Computed values

formula  space group  case  functional  remark  local magnetic moment on the I atom in charge state +2, within its PAW sphere [μB]  local magnetic moment on the I atom in charge state 0, within its PAW sphere [μB]  local magnetic moment on the I atom in charge state -2, within its PAW sphere [μB]
C  Fd-3m  I on C's site  r2SCAN meta-GGA  the spin is unsure; this charge state isn't settled  0.17  0.18  0.04